Within transition-state theory on optB88-vdW//r2SCAN+rVV10, the reaction WCl5 → WCl4* + Cl* (with one of the surface's O pulled off it and onto the W, so that the unit has no bond to the surface) on Cu2O(100) surface bearing 5.6 bridging OH groups per nm², representing the native oxide of copper (1.43 nm² supercell, gas pressure 10 Pa) (remark: r2SCAN+rVV10 missed its lab check on sticking probabilities; a lower path may exist; a lower, reacted state exists; an electron probably moves on adsorption; includes a rearrangement of the surface) is found to have a lg(k/s⁻¹) for the reaction starting from the adsorbed state, 250 °C of 10.4. aqueous-phase P–F bond scission of [PH(O)2-F]⁻ by OH⁻ (direct reaction in 1 M etchant without forming an adduct, 3 extra explicit solvent waters) was studied in ωB97M-V/SMD//B3LYP-D4 (remark: this method missed its lab check; continuum solvation is poor at so high a charge), where its gas-phase electronic component of the free-energy barrier at 25 °C equals 309.2 kJ/mol, its contribution of implicit solvation to the free energy of activation at 25 °C equals -288.5 kJ/mol, its ΔZPVE term in ΔG‡ (25 °C) equals 10.7 kJ/mol, its thermal enthalpy component of the free energy barrier at 25 °C equals -1.1 kJ/mol and its entropic contribution (−TΔS‡) to the Gibbs free energy of activation at 25 °C equals 51.2 kJ/mol. One triplet O2 molecule in amorphous Si-O-C network in which 9% of the atoms are C and none are H (model stoichiometry Si42C10O64) (lowest-energy solute site in one amorphous cell, centred 3.08 Å from the nearest atom of the solute-free host, minimum solute–host separation r(O–O) = 3.04 Å) was studied in PBE0-D3(BJ) on r2SCAN+rVV10 geometries (remark: not checked against measurements; the glass is a bond-switching model; the search can miss sites where the gas takes an electron or reacts), where its energy of solution from the gas phase (negative if energetically favourable) equals -0.23 eV. La1 Zn4 (space group Cmcm, #63) (geometry optimized at the r²SCAN level, axis convention c < a < b) was studied in PBEsol + Boltzmann transport with a constant relaxation time (remark: the same calculation in r2SCAN missed its lab check on Hall coefficients for a constant mean free path), where its ordinary Hall effect (OHE) coefficient in a weak a-axis magnetic field at 295 K (negative for electrons) equals 3.23 ×10⁻¹⁰ m³/C, its ordinary RH (B ∥ b, B → 0, 295 K) equals -2.19 ×10⁻¹⁰ m³/C, its initial slope dρ_H/dB of the ordinary Hall resistivity at 295 K for B ∥ c (negative if electron-like) equals -3.30 ×10⁻¹⁰ m³/C and its ordinary Hall coefficient R0 in the weak-field limit at 295 K, averaged over directions (negative for electron-like carriers) equals -0.754 ×10⁻¹⁰ m³/C. Within r2SCAN meta-GGA, polar orthorhombic (Pca21) ZrO2 with La on 3.12% of the cation sites and F on 1.56% of the anion sites (stress-free, one quasi-random Zr31LaO63F cell, single domain, axis 1 the long one and 3 along the polarization as counted from fluorite) (remark: not checked against measurements) is found to have an elastic modulus C11 of 335 GPa, an elastic modulus C22 of 377 GPa, an elastic modulus C33 of 367 GPa, an elastic modulus C23 of 126 GPa, an elastic modulus C13 of 99 GPa and an elastic modulus C12 of 131 GPa. Within RPBE, O diffusion along the Σ5 (310)[001] symmetric tilt grain boundary in bcc Mo (remark: the same calculation in r2SCAN missed its lab check) is found to have an energy change on segregation from the lowest-energy site in bulk Mo (negative if energetically favourable) of -2.06 eV. An O atom (bonded to 4 Zn; 2.86 Å from the defect) at an O vacancy holding one H (charge -1; as H on metal; the missing O was bonded to 1 In, 1 Ga and 2 Zn; nearest metals Zn at 1.6 Å, In at 1.6 Å, Zn at 2.1 Å, Zn at 2.4 Å and Ga at 2.9 Å) in non-crystalline In–Ga–Zn oxide with [In]:[Ga]:[Zn] = 1:1:4 was studied in r2SCAN meta-GGA (remark: not checked against measurements; a learned potential made the glass; it may ionize in a larger cell; metals trap two of the electrons, and in HSE06 such forms are almost never as stable as charge +1; without the cell's charged background, about 0.2 eV higher per unit of positive charge; with the core hole its sign may differ), where its initial-state ΔBE(O 1s) vs. the O mean in the defect-free film equals 0.21 eV and its initial-state oxygen 1s core-electron binding energy minus that of the same atom without the defect equals 0.19 eV. Zn,O-codoped wurtzite Al0.75Sc0.25N with 8.33% of the cation sites occupied by Zn and 8.33% of the anion sites by O (zero external stress, random alloy modelled by one Al32Sc12Zn4N44O4 SQS) was studied in DFT-LDA (remark: not checked against measurements), where its cell parameter a equals 3.207 Å and its cell length c equals 4.959 Å. Within r2SCAN meta-GGA, the gallium vacancy in the core of the 30° Ga-core Shockley partial in As1 Ga1 (space group F-43m, #216) (Burgers vector 1/6⟨112⟩, line along ⟨110⟩, glide plane (111), core structure: glide set, with its core atoms paired along the line, one defect per 16.0 Å of line) is found to have a lowest-energy site to core center distance (q = -1) of 0.7 Å and an excess Voronoi volume, in the undecorated dislocation core, of the lowest-energy site for defect charge -1 of -1.0 %. Within r2SCAN meta-GGA, an In atom (bonded to 6 O; 3.15 Å from the defect) at interstitial H (charge +1; as a hydroxyl; nearest metals Ga at 2.4 Å, In at 2.5 Å, Zn at 2.6 Å, In at 2.6 Å and Zn at 3.0 Å) in non-crystalline In–Ga–Zn oxide with [In]:[Ga]:[Zn] = 2:1:1 (remark: not checked against measurements; a learned potential made the glass; without the cell's charged background, about 0.2 eV higher per unit of positive charge; with the core hole its sign may differ) is found to have an initial-state ΔBE(In 1s) vs. the In mean in the defect-free film of 0.23 eV and an initial-state indium 1s core-electron binding energy minus that of the same atom without the defect of 0.11 eV. BH adsorbed on Ru(0001) was studied in rev-vdW-DF2, where its shortest adsorbate-to-substrate B–Ru bond distance equals 2.11 Å and its d_B–H of the adsorbed species equals 1.21 Å. the tenth transition state in the aqueous cleavage of the Si-N bond of Si(NH2)3-NHSi(OH)3 (a cluster model of silicon nitride) by water (helped by H3PO4) (3 further explicit waters, etchant at 1 mol/L, associative path; at this point: Si-N breaks) was studied in ωB97M-V/SMD//B3LYP-D4, where its Wiberg index of the scissile Si–N bond to the leaving group equals 0.10, its IAO charge on the central Si atom equals 1.80 e and its IAO-derived partial atomic charge on the N being displaced equals -1.03 e. Within r2SCAN meta-GGA, a Zn atom (bonded to 5 O; 3.80 Å from the defect) at an O vacancy holding one H (charge -1; as H on metal; the missing O was bonded to 1 In and 3 Ga; nearest metals Ga at 2.0 Å, Ga at 2.2 Å, Ga at 2.5 Å, In at 2.5 Å and In at 2.9 Å) in amorphous InGaZnO4 (remark: such values missed their lab check; a learned potential made the glass; metals trap two of the electrons, and in HSE06 such forms are almost never as stable as charge +1) is found to have a ⁶⁷Zn quadrupolar coupling constant C_Q of 22.4 MHz and a quadrupolar asymmetry of 0.87. oxygen vacancy near the a-Al2O3/a-In3GaZn2O8 interface (2.2 Å into the amorphous Al2O3 from interface 1, total charge +1, reaction: H in the O vacancy → the vacancy + H on a nearby anion) was studied in HISS (remark: one path at one site in one model; an end point may not be fully relaxed; the path dips below its start; the reactants have a lower arrangement; the products have a lower arrangement; not checked against measurements), where its reaction energy equals 0.49 eV. Within ωB97M-V/SMD//B3LYP-D4, ethylenediamine-promoted aqueous Si-Si hydrolysis in Si(SiH3)(OH)2-SiH3 (Si cluster model) (3 added explicit waters, c(etchant) = 1 mol/L, along the associative path) (remark: this method missed its lab check; the change with temperature is unreliable) is found to have a Gibbs energy of activation at 80 °C taken as the largest increase from the reactants or any preceding minimum of 64.1 kJ/mol and a log₁₀(k_TST/s⁻¹) per bond (80 °C, [etchant] = 1 M) of 3.4. Within r2SCAN+rVV10, monoclinic (P21/c) ZrO2 with Sn on 6.25% of the cation sites and uncompensated vacancies on 3.12% of the O sites (stress-free, one quasi-random Zr30Sn2O62 cell) (remark: not checked against measurements) is found to have a ΔE vs. Pca2_1 of -16.3 meV per formula unit.